First-principles data

Task: estimate the r2SCAN+rVV10 result for the reaction Si-N + H2S → Si-SH + H-N of one molecule with one Si-N bond in Si2N2O with an amorphous structure (at one 1.87 Å bond picked for a low transition state and for a low product, with the attacked Si bonded to 1 O and 3 N, and the leaving N to 3 Si at angles of 89° and 153° to the bond, with the molecule beside it, before it reacts) (remark: a learned potential made the glass).
Answer: Si–N distance for the scissile bond (attacked to departing atom) 1.88 Å, r(Si_attacked–S_molecule) 3.82 Å, interatomic distance between the reacting molecule's S and the migrating H 1.33 Å and d(N_leaving–H_transferred) 3.98 Å